At the r²SCAN with independent particles and HSE06's gap, at 589 nm level, rhombohedral K2Na2BeP2 (R-3m) (gap: HSE06, wavelength: 589, thickness: 500) shows a refractive index at 589 nm of 2.49 and a birefringence at 589 nm of 0.421.
At the isotropic Eliashberg theory in r²SCAN level, orthorhombic BaIr2H7 (Cmmm) shows a superconducting temperature by isotropic Eliashberg theory in r2SCAN of 1.4 K.
At the G0W0 from r²SCAN level, GeAs4Te7 (P-3m1) shows a least direct gap by G0W0 from r2SCAN of 0.34 eV.
According to DD-r²SCANH with spin-orbit coupling, tetragonal Cs2ZnF4 (I4/mmm) has a theoretical band gap of 9.9 eV.
According to HSE06 hybrid DFT, orthorhombic CsHgScS3 (Cmcm) has a theoretical band gap of 3.0 eV.
According to r²SCAN+rVV10, Ag2Te3Se (P-3m1) has a share of sunlight that a flat surface absorbs of 25 %, a plasmonic quality −ε1/ε2 at 633 nm of 0.87, a reflectance at 633 nm of 77 %, a transmittance of daylight through a film 10 nm thick of 15 %, a contrast of the reflectance between polarisations at 633 nm of 7 points and a mean ε2 of the transitions between bands from 800 to 2500 nm of 76.3.
At the HSE06 hybrid DFT level, hexagonal SrInSn (P63mc) shows a density of 5.48 g/cm³.
At the r2SCAN meta-GGA level, hexagonal NbNi6Sb (P-6m2) shows a volume of 12 Å³/atom.
At the HSE06 hybrid DFT level, monoclinic Na3BiZn2O6 (C2/m) shows a theoretical least direct gap of 3.04 eV and a density of 6.01 g/cm³.
At the HSE06 hybrid DFT level, rhombohedral double perovskite Ba2BiSbO6 shows a theoretical least direct gap of 4.03 eV, a density of 7.46 g/cm³ and an energy above competing phases of -10 meV/atom.
At the HSE06, on the structure from r²SCAN+rVV10 level, monoclinic Na2Be3Al2F14 (P21) shows an electronic permittivity in HSE06 of 1.70.
At the r²SCAN+D4 level, monoclinic bromine mononitrate (P21/m) shows a volume of 18 Å³/atom.
According to the Bethe-Salpeter equation (on r²SCAN's bands), orthorhombic Si2Se3Cl2 (Amm2) has a binding energy of the lowest singlet exciton by the Bethe-Salpeter equation of 0.496 eV.
At the r2SCAN meta-GGA level, orthorhombic Sc2TiN3 (Immm) shows a theoretical band gap of 0.0 eV.
According to r2SCAN meta-GGA, monoclinic HoRh3O6 (C2/m) has a density of 7.72 g/cm³.
According to r²SCAN+rVV10, orthorhombic ScInOBr2 (Pmmn) has a volume of 25 Å³/atom.
At the r2SCAN meta-GGA level, trigonal SrThCu2Sn2 (P-3m1) shows an energy of formation of -0.5 eV/atom.
According to DFT (PBE), CsRhS2 (R3m) has a volume of 23 Å³/atom.
According to Boltzmann equation in PET-MAD, on a structure that the potential relaxed and DFT didn't, Ba3Co(CN)3 (P63/m) (temperature: 300) has a mean lattice thermal conductivity at 300 K by the Boltzmann equation in a learned potential of 1.83 W/(m K), a lattice thermal conductivity in its best direction at 300 K by the Boltzmann equation in a learned potential of 3.12 W/(m K), a lattice thermal conductivity in its worst direction at 300 K by the Boltzmann equation in a learned potential of 1.19 W/(m K), a ratio of the best direction's lattice thermal conductivity to the worst's at 300 K by the Boltzmann equation in a learned potential of 2.62, a mean lattice thermal conductivity with one isotope of each element at 300 K by the Boltzmann equation in a learned potential of 1.84 W/(m K) and a mean width of the phonons, as a share of their frequency, at 300 K by the Boltzmann equation in a learned potential of 6.2 %.
At the r2SCAN meta-GGA level, hexagonal CaCuZn4 (P-6m2) shows a net moment of 0.0 μB/atom.
At the DFT (PBEsol) level, Ba7Sr (Im-3m) shows a mean linear thermal expansion at 300 K in the full quasi-harmonic approximation by PBEsol of 20.4 10⁻⁶/K and a share of the other modes' expansion at 300 K that stiffening modes cancel, by PBEsol of 0.0 %.
According to r²SCAN+rVV10, tetragonal LiAcCl4 (I41/a) has a theoretical band gap of 6.0 eV.
According to HSE06 hybrid DFT, LiF (P63/mmc) has a theoretical band gap of 10.0 eV. Measurements on LiF (NaCl structure, Fm-3m) find a band gap of 13.6 eV.
According to r2SCAN meta-GGA, AuCu3-type ScIn3 (Pm-3m) has a net moment of 0.0 μB/atom.
According to r²SCAN+rVV10, CrB-type niobium monoboride has an energy of formation of -0.9 eV/atom.
At the r2SCAN meta-GGA level, orthorhombic In2Te2S (Imm2) shows a hole mass in the heaviest direction of 1.217 mₑ, a holes' distance to the next band at their edge of 0.01 eV and a mean mass of the heavier carrier of 0.90 mₑ.
According to r²SCAN+rVV10 with independent particles and HSE06's gap, BaSb2S4 (C2/m) has an electronic permittivity by independent particles of 9.73, a spread of the onset of absorption between polarisations of 0.71 eV, a limiting solar efficiency of a film 500 nm thick of 16.8 % and an absorption coefficient at 589 nm of 11.13 per μm.
At the r²SCAN+rVV10 level, orthorhombic Zn2PCl (Pna21) shows a density of 3.80 g/cm³, an energy above competing phases of 24 meV/atom and a cohesive energy of 2.73 eV/atom.
According to r²SCAN+rVV10, monoclinic Tl4ZrS4 (P21/c) has a density of 6.65 g/cm³, an energy above competing phases of 80 meV/atom and a cohesive energy of 3.95 eV/atom.
At the HSE06 hybrid DFT level, tetragonal Sr3Cu2(CN2)N2 (P-4m2) shows a theoretical band gap of 1.3 eV.
According to r2SCAN meta-GGA, ZrSi2 (Cmcm) has an energy of formation of -0.7 eV/atom. Measurements on it find a formation enthalpy of -159 kJ/mol (C49, 298 K).
At the r2SCAN meta-GGA level, orthorhombic CsAu2F7 (Aea2) shows a density of 5.75 g/cm³, an energy above competing phases of 34 meV/atom and a cohesive energy of 2.98 eV/atom.